DFT results

Task: estimate the DFT (r2SCAN) result for Y2ZrCo2 (Immm).
Answer: energy of formation -0.07 eV/atom

Q: What does DFT (r2SCAN) give for Zr5ZnSb3 (P63/mcm)?
A: The energy of formation is -0.81 eV/atom.

Task: estimate the rev-vdW-DF2 result for AsS2 (C2/m).
Answer: energy of formation -0.11 eV/atom

Task: estimate the HSE06+D3 result for Hg2CdTe2Se (Cmc21).
Answer: energy of formation -0.32 eV/atom

Q: What does DFT (r2SCAN) give for Sc3Ni2Al4 (Cmcm)?
A: The energy of formation is -0.64 eV/atom.

Task: estimate the r2SCAN+rVV10 result for seligmannite PbCuAsS3.
Answer: energy of formation -0.40 eV/atom

Q: What does DFT (r2SCAN) give for CeOs4Sb12 (Im-3) (without spin polarization)?
A: The energy of formation is -0.23 eV/atom.

Q: What does DFT (r2SCAN) give for Ag24P36H (C2/m)?
A: The energy of formation is -0.01 eV/atom.

Task: estimate the DFT (r2SCAN) result for Sc4Rh3Cu (Im-3m).
Answer: energy of formation -0.85 eV/atom

Task: estimate the DFT (r2SCAN) result for TmMnGe (P-62m).
Answer: energy of formation -0.70 eV/atom

Q: What does r2SCAN+rVV10 give for Sr2GeSe4 (Ama2)?
A: The energy of formation is -1.51 eV/atom.

Task: estimate the DFT (r2SCAN) result for Hf3BTe3 (P21/m).
Answer: energy of formation -0.89 eV/atom

Q: What does DFT (r2SCAN) give for PrMgSi2 (I41/amd)?
A: The energy of formation is -0.58 eV/atom.

Task: estimate the hybrid DFT (HSE06) result for Sn(SO3)2 (Pa-3) (no spin).
Answer: energy of formation -1.25 eV/atom

Task: estimate the DFT (r2SCAN) result for LaNiRhIn (Pmma).
Answer: energy of formation -0.59 eV/atom

Q: What does r2SCAN+rVV10 give for SnSe3 (P21/m)?
A: The energy of formation is -0.17 eV/atom.

Q: What does r2SCAN+U give for nickel metasilicate (C2/c)?
A: The energy of formation is -2.35 eV/atom.

Q: What does r2SCAN+rVV10 give for FeGe8As7Te20 (Cm)?
A: The energy of formation is -0.01 eV/atom.

Q: What does r2SCAN+U give for Sr16Co7SnTe8O48 (P-1)?
A: The energy of formation is -2.23 eV/atom.

Q: What does r2SCAN+rVV10 give for SrGa4O7 (C2/c)?
A: The energy of formation is -2.34 eV/atom.

Q: What does DFT (r2SCAN) give for La3BiO6 (Pbca) (without spin polarization)?
A: The energy of formation is -3.06 eV/atom.

Q: What does hybrid DFT (HSE06) give for scheelite-type SrZnF4?
A: The energy of formation is -3.29 eV/atom.

Q: What does r2SCAN+rVV10 give for Rb5TlSe4 (P21/m)?
A: The energy of formation is -1.12 eV/atom.

Task: estimate the r2SCANh result for MgBe15Te8S8 (C2).
Answer: energy of formation -0.82 eV/atom

Q: What does r2SCAN+rVV10 give for aluminum monoselenide (P63/mmc)?
A: The energy of formation is -0.82 eV/atom.

Task: estimate the r2SCAN+rVV10 result for BiSnSe2Br (C2/m).
Answer: energy of formation -0.53 eV/atom

Q: What does r2SCAN+rVV10 give for NaLi2Sb (Fm-3m)?
A: The energy of formation is -0.69 eV/atom.

Q: What does DFT (r2SCAN) give for Ti6ON2 (P-31m)?
A: The energy of formation is -1.62 eV/atom.

Task: estimate the DFT (r2SCAN) result for BaSi3O4 (P-62c).
Answer: energy of formation -2.01 eV/atom

Task: estimate the r2SCAN+rVV10 result for ZnPbBiAs (R3m).
Answer: energy of formation 0.09 eV/atom

Task: estimate the DFT (r2SCAN) result for ordered Ba0.25Ca0.75ZrO3 (P4/mmm).
Answer: energy of formation -3.45 eV/atom

Q: What does DFT (r2SCAN) give for Ba8MnNb7O28 (Cm)?
A: The energy of formation is -2.98 eV/atom.